DFT results

Formula; Space group; System; Theory; Remark; Result
Cs₂CuAuCl₆; No. 139; Se replacing Cl (next to 1 Au), 1 in 18; r²SCAN; -; "net spin magnetisation per cell 1 Bohr magnetons; maximum local spin moment 0.555 Bohr magnetons"
LaNi2SnP; P4/nmm; (100) surface, 8.5 Å film; GGA-PBEsol; -; density of states within about 0.2 eV of the Fermi energy 0.729 states/eV per atom
SnPd₇Te₈; No. 8; far pair; HSE; doubtful: it includes the strain energy of another functional's geometry; pair interaction energy (negative = attractive) 0.064 eV
BaZnBiSb; No. 12; neutral Sb monovacancy, 32-atom cell; HSE03; -; density of states within about 0.4 eV of the Fermi energy 0.209 states/eV per atom
Ti3C2Si; P63/mmc; Al substituting for Ti (6-fold site), 1 in 24; rMS-RPBEl; doubtful: it includes the strain energy of another functional's geometry; energy of substitution 2.83 eV
Sr₈AuAs₅; No. 82; neutral interstitial As, 28-atom cell, from the pure elements; optB86b-vdW; doubtful: it includes the strain energy of another functional's geometry; defect formation enthalpy ΔHf 0.11 eV
AlIn₄As₂Sb₃; No. 8; -; GGA-PBEsol; -; energy of mixing ΔE_mix (reference states: In₅As₂Sb₃ and Al₅As₂Sb₃, both in space group Cm) 3.611 meV/atom
In₂GaP₂As; No. 6; neutral P monovacancy (site 4 of 4), 24-atom cell; WC; -; computed E_LUMO − E_HOMO 0.000 eV
Cs₂AgBiI₂Br₄; No. 139; -; GGA-PBEsol; -; me* 0.25 mₑ
Ga3NP2; Imm2; -; DD-r²SCANH; -; "computed maximum gap around the Fermi energy 1.286 eV; computed E_LUMO − E_HOMO 1.286 eV"
AgZn₄(001) surface; No. 12; 11.6 Å film; HSE; doubtful: it includes the strain energy of another functional's geometry; surface energy 0.89 J/m²
CoPt₂Pd; No. 166; -; GGA-PBEsol; -; "density of states within about 0.2 eV of the Fermi energy 1.059 states/eV per atom; ⟨vF⟩ 4.052 10⁵ m/s; spin polarisation in the vicinity of the Fermi level -32.02 %; VRH shear modulus G 100.3 GPa; Young's modulus (Voigt–Reuss–Hill average) 265.2 GPa; second-order elastic constant C11 426.7 GPa"
Zr₂TiMoC₄; No. 160; -; r²SCAN; -; density of states within about 0.4 eV of the Fermi energy 0.259 states/eV per atom
ordered Sn₁.₅Si₅.₅C; No. 156; P replacing Si (site 10 of 11), 9.09% P; revTPSS; -; density of states within about 0.4 eV of the Fermi energy 0.217 states/eV per atom
Ba₂AuO₂I; No. 166; neutral Au monovacancy, 24-atom cell; r²SCAN+rVV10; -; "net spin magnetisation per cell 1 Bohr magnetons; maximum local spin moment 0.088 Bohr magnetons"
Au5Ga2Ge2; C2/m; (110) surface, 10.5 Å film; HSE; -; computed energy gap 0.00 eV